Calculated properties

GGA-PBEsol predicts that HgCu$_4$ in I4/m (ε_[110] = -2%, uniaxial) has an electronic DOS in a window of about ±0.2 eV centered on the Fermi energy of 0.286 states/eV per atom, a total energy per atom referenced to zero strain of 1.066 meV per atom and a tension-positive uniaxial stress of -1.175 GPa.

r2SCAN+D3(BJ) gives YTiAl$_4$ in F$\bar{4}$3m an electronic DOS in a window of about ±0.2 eV centered on the Fermi energy of 0.440 states/eV per atom.

vdW-DF-C09 gives PdNi$_2$Ge$_4$ in R$\bar{3}$m (biaxial ε$_∥$ = +4.5%, (0001) plane) an electronic DOS in a window of about ±0.2 eV centered on the Fermi energy of 0.382 states/eV per atom.

LDA predicts that NbAlCo$_4$ in F$\bar{4}$3m has an electronic DOS in a window of about ±0.2 eV centered on the Fermi energy of 1.218 states/eV per atom and a highest spin moment of any atom of 0.000 Bohr magnetons.

BLYP gives NbNi$_4$Ga in C2/m an electronic DOS in a window of about ±0.2 eV centered on the Fermi energy of 0.694 states/eV per atom.

revTPSS gives MgZnAl in P$\bar{6}$2m an electronic DOS in a window of about ±0.2 eV centered on the Fermi energy of 0.339 states/eV per atom.

mBEEF predicts that ZrNbVW in F$\bar{4}$3m has an electronic DOS in a window of about ±0.2 eV centered on the Fermi energy of 1.435 states/eV per atom and an avg. Fermi velocity v$_F$ of 4.303 10⁵ m/s.

HISS gives PdCo8 in I4/mmm an electronic DOS in a window of about ±0.2 eV centered on the Fermi energy of 0.213 states/eV per atom, a spin polarisation in the vicinity of the Fermi level of -14.33 % and a highest spin moment of any atom of 2.295 Bohr magnetons.

HSEsol predicts that Hf$_3$ZrCN$_2$ in I4mm (constrained to the Hf$_3$NbCN$_2$ lattice) has an electronic DOS in a window of about ±0.2 eV centered on the Fermi energy of 0.378 states/eV per atom.

LDA (VWN) predicts that W$_5$GeSi$_4$ in P4/mmm (remark: doubtful) has an electronic DOS in a window of about ±0.2 eV centered on the Fermi energy of 0.913 states/eV per atom.

GGA-PBEsol gives La$_3$Ga$_2$ in I4/mmm an electronic DOS in a window of about ±0.2 eV centered on the Fermi energy of 1.056 states/eV per atom, a free-carrier plasma energy averaged over all directions of 4.396 eV, an ω$_p$ (basal plane) of 4.910 eV, a ħω_p,c of 3.126 eV, an orientationally averaged ρλ figure of merit of 11.79 10⁻¹⁶ Ω m² and a (ρλ)_ab of 9.391 10⁻¹⁶ Ω m².

r2SCAN+D4 gives AlCu in P6/mmm (ε_[1$\bar{1}$00] = -1.2%, uniaxial) an electronic DOS in a window of about ±0.2 eV centered on the Fermi energy of 0.282 states/eV per atom, a total energy per atom referenced to zero strain of 0.768 meV per atom and a tension-positive uniaxial stress of -1.458 GPa.

GGA-PBEsol gives Nb$_2$MoZn in P4/mmm (-2.25% [110] uniaxial strain, lateral dimensions fixed) an electronic DOS in a window of about ±0.2 eV centered on the Fermi energy of 0.488 states/eV per atom, a total energy per atom referenced to zero strain of 8.269 meV per atom and a tension-positive uniaxial stress of -7.665 GPa.

optB88-vdW gives V$_6$C$_3$N in R3 (constrained to the Ta$_6$C$_3$N lattice) an electronic DOS in a window of about ±0.2 eV centered on the Fermi energy of 0.885 states/eV per atom.

r²SCAN predicts that ScZnGaSi in Pmmm has an electronic DOS in a window of about ±0.2 eV centered on the Fermi energy of 0.363 states/eV per atom, an avg. Fermi velocity v$_F$ of 7.030 10⁵ m/s, a free-carrier plasma energy averaged over all directions of 6.821 eV and an orientationally averaged ρλ figure of merit of 9.816 10⁻¹⁶ Ω m².

HSE06 predicts that Ta2NbAsP2 in Amm2 (-3% uniaxial strain along [001], other dimensions held) has an electronic DOS in a window of about ±0.2 eV centered on the Fermi energy of 0.128 states/eV per atom, a total energy per atom referenced to zero strain of 14.45 meV per atom and a tension-positive uniaxial stress of -9.965 GPa.